DFT results

formula	symmetry	system	theory	remark	result
LaNiO2	P4/mmm	+0.8% uniaxial strain along [001]	HISS	-	near-Fermi-level density of states (DOS, window half-width ≈ 0.2 eV) 0.043 states/eV per atom; spin polarisation near the Fermi level 73.56 %; maximum site-projected spin moment 1.000 Bohr magnetons; strain-induced change in total energy 0.682 meV per atom; tension-positive uniaxial stress 2.068 GPa
MoRu₃ intermetallic	Pmm2	-1% [010] uniaxial strain	r2SCAN	-	near-Fermi-level density of states (DOS, window half-width ≈ 0.2 eV) 0.870 states/eV per atom; Fermi velocity averaged over the Fermi surface 4.699 10⁵ m/s; strain-induced change in total energy 2.454 meV per atom; tension-positive uniaxial stress -5.362 GPa
uranium iron silicide (UFe₄Si₄)	I4/m	+1.2% biaxial strain parallel to (001)	MS0	not the ground state	near-Fermi-level density of states (DOS, window half-width ≈ 0.2 eV) 0.810 states/eV per atom; spin polarisation near the Fermi level 53.62 %; maximum site-projected spin moment 2.022 Bohr magnetons
hafnium titanium silicide (HfTiSi)	P4/nmm	-	HSEsol	-	near-Fermi-level density of states (DOS, window half-width ≈ 0.2 eV) 0.557 states/eV per atom